MACE-MPA-0+D3(BJ) (machine-learned potential) gives a Ca5S4Se(100) slab (space group C2/m) (11.6 Å thick) a surface energy of 1.52 J/m2.
HSE06 predicts that a NbCo(10-10) slab (space group P63/mmc) (4.3 Å thick) (remark: doubtful: it includes the strain energy of another functional's geometry) has a surface energy of 2.03 J/m2.